DFT results

When K3Ca2Cl7 in I4/mmm is calculated with revPBE+D3(BJ), the hole effective mass m_h* harmonically averaged over directions is 2.271 m0. When In2NbSbO8 in Cm is calculated with r²SCAN+D3(BJ) (remark: doubtful), the hole effective mass m_h* harmonically averaged over directions is 5.657 m0. When Na2Ba2H3F3 in P-4m2 is calculated with PBEsol, the hole effective mass m_h* harmonically averaged over directions is 2.019 m0. We ran GFN1-xTB (tight binding) on SnSi5C6 in P3m1 ((0001) biaxial strain, ε_∥ = -2.4%, ε_⊥ = 0) and found that its hole effective mass m_h* harmonically averaged over directions is 1.193 m0, its strain energy per atom is 23.28 meV/atom and its half-trace of the in-plane stress tensor (compression negative) is -14.11 GPa. We ran PBE on ordered InP0.5As0.5 in P-4m2 (at p = 4 GPa) (remark: doubtful: the gap is so narrow that the bands may be inverted) and found that its hole effective mass m_h* harmonically averaged over directions is 0.055 m0. When NaInTe2 in I4/mcm is calculated with PBEsol, the hole effective mass m_h* harmonically averaged over directions is 0.491 m0. When ordered Ga0.25Al0.75N in Pm ((010) biaxial strain, ε_∥ = +2%, ε_⊥ = 0) is calculated with PBE+D4, the hole effective mass m_h* harmonically averaged over directions is 0.682 m0. When LaTaO4 in P2/c (uniaxial strain ε = -0.5% along [001]) is calculated with PBEsol, the hole effective mass m_h* harmonically averaged over directions is 1.804 m0, the strain energy per atom is 0.211 meV/atom and the uniaxial stress (+ tensile, − compressive) is -0.918 GPa. When BaGe2O5 in P-1 is calculated with r2SCAN, the hole effective mass m_h* harmonically averaged over directions is 2.572 m0. When Ba2CaTi3O9 in Cmmm is calculated with AM05, the hole effective mass m_h* harmonically averaged over directions is 1.113 m0. We ran r²SCAN+D4 on ordered Ga1.5Al0.5O3 in R3 and found that its hole effective mass m_h* harmonically averaged over directions is 1.491 m0. When Ba3Ti2SnO9 in Cmmm is calculated with PBE (remark: doubtful), the hole effective mass m_h* harmonically averaged over directions is 1.240 m0. When SnGeSi2O8 in Immm is calculated with r2SCAN, the hole effective mass m_h* harmonically averaged over directions is 1.336 m0. When Sc4Ga3BN8 in Pm (at 3 GPa) is calculated with GLLB-SC, the hole effective mass m_h* harmonically averaged over directions is 1.442 m0. We ran PBE+D4 on Sr2SeSO2 in Cc (+3% biaxial strain in the (001) plane) and found that its hole effective mass m_h* harmonically averaged over directions is 2.711 m0, its strain energy per atom is 10.98 meV/atom and its half-trace of the in-plane stress tensor (compression negative) is 2.541 GPa. When Ca2WMoO8 in C2 (-1.2% uniaxial strain along [010]) is calculated with optB88-vdW (remark: doubtful), the hole effective mass m_h* harmonically averaged over directions is 3.464 m0. We ran PBEsol+D3 on a freestanding sheet of ordered In0.5Ga0.5Se and found that its hole effective mass m_h* harmonically averaged over directions is 3.259 m0. When Li2TaNbO6 in Pmm2 is calculated with PBEsol (remark: doubtful), the hole effective mass m_h* harmonically averaged over directions is 1.530 m0. We ran PBE on ordered InCl0.5Br0.5 in Amm2 and found that its hole effective mass m_h* harmonically averaged over directions is 0.396 m0. We ran LDA on Si3GeO8 in Pmmm and found that its hole effective mass m_h* harmonically averaged over directions is 1.253 m0. When ordered W0.75Mo0.25O3 in P4 is calculated with RPBE, the hole effective mass m_h* harmonically averaged over directions is 2.328 m0. We ran GLLB-SC on PbCdSSe in Pmm2 (remark: doubtful) and found that its hole effective mass m_h* harmonically averaged over directions is 0.811 m0. When CaHfO2 in R3m is calculated with PBEsol (remark: doubtful), the hole effective mass m_h* harmonically averaged over directions is 1.274 m0. When rock-salt MgO (under biaxial strain of +3% in the (001) plane) is calculated with PBEsol, the hole effective mass m_h* harmonically averaged over directions is 0.809 m0, the strain energy per atom is 15.08 meV/atom and the half-trace of the in-plane stress tensor (compression negative) is 8.309 GPa.